Simulation summary

According to GGA-PBEsol, MgSnSe2 in R-3m has a calculated band gap of 0.28 eV.
At the GGA-PBEsol level, Ag2ZnSnS4 in I-4 shows a lowest optical phonon at the zone centre (negative if imaginary) of 33.30 cm⁻¹.
At the DFT-LDA level, Al4P2AsSb in Amm2 (+0.75% biaxial strain parallel to (001)) shows a calculated band gap of 0.56 eV.
At the HSE level, SrMgS2O8 in R-3 (remark: without LO-TO splitting) shows a top optical phonon of 1204 cm-1.
At the GGA-PBEsol level, In3Ga3P4As2 in P3m1 shows a bulk modulus of 69 GPa.
At the r²SCAN level, CuTlSe2 in I-42d shows a density of 6.879 g/cm³, a mean distance to the nearest neighbour of 2.487 Å, a lattice constant a of 5.892 Å, a lattice constant c of 11.85 Å and a mean distance from the Tl site to its 4 nearest neighbours of 2.722 Å. Measurements on it find a density of 7.11 g/cm³ (chalcopyrite, L.T.) and a = 5.844, c = 11.65 Å (chalcopyrite, L.T., 298 K).
At the r2SCAN+SOC level, Hf3Zr2TiSn2 in Fmmm shows an energy of formation of -0.30 eV/atom.
At the HSE06+BSE level, Ba2SrH3O3Br3 in R3 shows a refractive index at 589 nm with excitons of 1.917.